YPdPb in P-62m, No. 189
functional: DFT-r2SCAN
volume: 22.7 Å³ per atom

Sr15Ni16MoO48 in P1
functional: r2SCAN+U
volume: 12.0 Å³ per atom

Sn5Se6 in C2/m, No. 12
functional: r2SCAN+rVV10
volume: 27.0 Å³ per atom

GaTaO4 in C2/m, No. 12
functional: DFT-r2SCAN
volume: 12.4 Å³ per atom